In$_3$AlN$_3$P in P3m1, #156, O-for-N substitution (next to 1 Al), on 1 of 12 sublattice sites by r2SCAN+D4 → density of electronic states g(E) within roughly 0.4 eV on either side of the Fermi level 0.098 states/eV per atom
Fe$_2$Co$_2$PtNi in P3m1, #156, neutral antisite Pt on the Ni sublattice, 36-site supercell by HSE → density of electronic states g(E) within roughly 0.4 eV on either side of the Fermi level 0.336 states/eV per atom, spin polarization near E$_F$ -32.73 %, total spin magnetic moment of the cell 67.59 Bohr magnetons, maximum local spin moment 3.404 Bohr magnetons
NbW$_3$Se$_6$Te$_2$ in Pm, #6, Mo-for-W substitution (site 1 of 3), on 1 of 6 sublattice sites by r2SCAN+rVV10+SOC → density of electronic states g(E) within roughly 0.4 eV on either side of the Fermi level 0.280 states/eV per atom
Mg2YPd5 in I4/mmm, Cd substituting for Mg, 1 in 8 by optB88-vdW → density of electronic states g(E) within roughly 0.4 eV on either side of the Fermi level 0.341 states/eV per atom
Sc$_3$PtGa$_2$Al$_3$ in P-62m, #189 by DFT-LDA → density of electronic states g(E) within roughly 0.4 eV on either side of the Fermi level 0.301 states/eV per atom
CaAuAl in Pnma, #62 by HLE17 → density of electronic states g(E) within roughly 0.4 eV on either side of the Fermi level 0.454 states/eV per atom
Cu5Al in P3m1, Zn substituting for Al (site 1 of 2), 16.7% Zn by vdW-DF3-opt2 → density of electronic states g(E) within roughly 0.4 eV on either side of the Fermi level 0.308 states/eV per atom
Ba4ZnAl in P4/mmm by HSEsol → density of electronic states g(E) within roughly 0.4 eV on either side of the Fermi level 0.771 states/eV per atom
FeCo$_3$Ni$_3$ in P6$_3$/m, #176 by HSE → density of electronic states g(E) within roughly 0.4 eV on either side of the Fermi level 0.443 states/eV per atom, spin polarization near E$_F$ -50.20 %, maximum local spin moment 3.263 Bohr magnetons
AlSb in P6$_3$/mmc, #194 by HSE → density of electronic states g(E) within roughly 0.4 eV on either side of the Fermi level 0.296 states/eV per atom
Zr3AlN2 in P63/mmc, O substituting for N, 1 in 12 by r²SCAN → density of electronic states g(E) within roughly 0.4 eV on either side of the Fermi level 0.369 states/eV per atom
FeCo$_5$Ga$_6$ in C2/m, #12, Cd-for-Ga substitution (next to 6 Co and 2 Fe), on 1 of 12 sublattice sites by r²SCAN → density of electronic states g(E) within roughly 0.4 eV on either side of the Fermi level 0.426 states/eV per atom
Ti$_2$RuAl$_3$ in P6$_3$/mmc, #194 by rev-vdW-DF2 → density of electronic states g(E) within roughly 0.4 eV on either side of the Fermi level 0.936 states/eV per atom
SrMg$_2$ScAu$_4$ in R-3m, #166, neutral antisite Sc on the Au sublattice (4-fold site), 32-site supercell by HSE → density of electronic states g(E) within roughly 0.4 eV on either side of the Fermi level 0.435 states/eV per atom
HfTiMo$_2$N$_4$ in C2/m, #12 by GGA-PBEsol (remark: doubtful: it relaxed to a cell whose proportions differ from the given one's by over 8%) → density of electronic states g(E) within roughly 0.4 eV on either side of the Fermi level 0.383 states/eV per atom
InSb$_2$Te$_4$, neutral In vacancy in a sheet, 28-site supercell by GGA-PBEsol → density of electronic states g(E) within roughly 0.4 eV on either side of the Fermi level 0.306 states/eV per atom
WPt$_2$Ge$_3$ in Pmc2$_1$, #26, neutral interstitial Ge, 24-site supercell by HSE → density of electronic states g(E) within roughly 0.4 eV on either side of the Fermi level 0.240 states/eV per atom
NiAs-type PtSn, Y-for-Pt substitution, on 1 of 16 sublattice sites by GGA-PBEsol → density of electronic states g(E) within roughly 0.4 eV on either side of the Fermi level 0.423 states/eV per atom
Ti$_4$GaGe$_7$ in C2, #5, neutral antisite Ga on the Ge sublattice (site 5 of 5), 48-site supercell by r2SCAN+SOC → density of electronic states g(E) within roughly 0.4 eV on either side of the Fermi level 0.288 states/eV per atom
ScPt$_7$ in Fm-3m, #225, Ni-for-Pt substitution (next to 10 Pt and 2 Sc), on 1 of 28 sublattice sites by optB88-vdW → density of electronic states g(E) within roughly 0.4 eV on either side of the Fermi level 0.977 states/eV per atom
Ti$_6$CoGa$_2$ in P-62m, #189, Mn-for-Ti substitution (14-fold site), 16.7% Mn-doped by r2SCAN+rVV10 (remark: doubtful: a missing or small moment may come from starting with too little spin, or none) → density of electronic states g(E) within roughly 0.4 eV on either side of the Fermi level 0.894 states/eV per atom
BaPtCu in P-6m2, #187 by GGA-PBEsol → density of electronic states g(E) within roughly 0.4 eV on either side of the Fermi level 0.439 states/eV per atom
PtPd4Cu3 in Pmma, neutral Pd vacancy (site 2 of 2), 32-atom cell by HISS → density of electronic states g(E) within roughly 0.4 eV on either side of the Fermi level 0.418 states/eV per atom
MnFeRh4Al2 in P4/mmm, Ag substituting for Rh, 1 in 16 by DFT-LDA → density of electronic states g(E) within roughly 0.4 eV on either side of the Fermi level 0.656 states/eV per atom, spin polarization near E$_F$ -28.38 %, total spin magnetic moment of the cell 33.7 Bohr magnetons, maximum local spin moment 3.505 Bohr magnetons